{"formula": "MoP", "sg": "P-6m2", "case": "isolated 0.65 nm thick (11-20) slab, 4 atomic layers, with 5.6 O atoms/nm² adsorbed in an ordered layer on the top face, 300 K, current along [1-100]", "xc": "PBEsol on rescaled r2SCAN geometries", "remark": "not checked against measurements; a lower magnetic state may have been missed; functionals differ widely on its moments", "G_ball/W (ΔE_F = -0.2 eV) [G₀/nm]": 2.20, "G_ball/W (ΔE_F = -0.1 eV) [G₀/nm]": 1.48, "G_ball/W (ΔE_F = +0.1 eV) [G₀/nm]": 2.56, "G_ball/W (ΔE_F = +0.2 eV) [G₀/nm]": 3.10}
{"formula": "MoSi2", "sg": "I4/mmm", "case": "isolated 1.19 nm thick (101) slab, 12 atomic layers, both faces Si-terminated and cut 0.99 Å above the next Mo layer, with 7.4 N atoms/nm² adsorbed in an ordered layer on the top face, 300 K, current along [010]", "xc": "RPBE on rescaled r2SCAN geometries", "remark": "not checked against measurements; partly reconstructed from the ideal cut", "conductance per unit width in the ballistic limit [G₀/nm]": 5.35, "specific ballistic conductance G_b/A [×10¹⁵ S/m²]": 0.347, "area-normalized ballistic conductance relative to bulk": 3.11, "σ/σ_bulk (same constant τ)": 1.46, "fraction of the adsorbate-free film's ballistic conductance along the same lattice direction": 0.714}
{"formula": "RhAl", "sg": "Pm-3m", "case": "free-standing 0.43 nm thick (111) film, 5 atomic layers, both faces Al-terminated, 300 K, current along [10-1]", "xc": "RPBE on rescaled r2SCAN geometries", "remark": "not checked against measurements", "conductance per unit width in the ballistic limit [G₀/nm]": 3.06, "specific ballistic conductance G_b/A [×10¹⁵ S/m²]": 0.544, "area-normalized ballistic conductance relative to bulk": 1.30, "σ/σ_bulk (same constant τ)": 0.818}
{"formula": "Re", "sg": "P63/mmc", "case": "free-standing 2.23 nm thick (0001) film, 10 atomic layers, 300 K, current along [1-100]", "xc": "PBEsol + non-self-consistent spin-orbit coupling on rescaled r2SCAN geometries", "remark": "not checked against measurements", "conductance per unit width in the ballistic limit [G₀/nm]": 29.0, "specific ballistic conductance G_b/A [×10¹⁵ S/m²]": 1.01, "area-normalized ballistic conductance relative to bulk": 1.04, "σ/σ_bulk (same constant τ)": 1.02}